Benchmark for LaRh2Ge2 (I4/mmm)

Lattice constant a
- measured: 4.184 Å (CeAl2Ga2 type)
- calculated, PBEsol: 4.151 Å
- calculated, r²SCAN: 4.192 Å

Lattice constant c
- measured: 10.541 Å (CeAl2Ga2 type)
- calculated, PBEsol: 10.56 Å
- calculated, r²SCAN: 10.63 Å